Simulation summary

When MoSSe (space group P-6m2) (+3.6% biaxial strain in the (0001) plane) is calculated with PBE+D3(BJ), the lattice constant a is 3.325 Å, the lattice constant c is 12.23 Å, the density is 5.872 g/cm³, the mean distance to the nearest neighbour is 2.490 Å, the shortest distance from Mo to its first shell of neighbours is 2.444 Å and the longest distance from Mo to its first shell of neighbours is 2.536 Å.
When H2TaNbO6 (space group R3, No. 146) is calculated with SevenNet-0 (machine-learned potential) (remark: doubtful: it includes the strain energy of another functional's geometry), the formation energy is -1.71 eV per atom.